Calculated properties

Crystal	Symmetry	Method	Remark	Formation energy [eV/atom]
LaZrZn6	P-6m2	DFT-HSE06	doubtful: it includes the strain energy of another functional's geometry	-0.23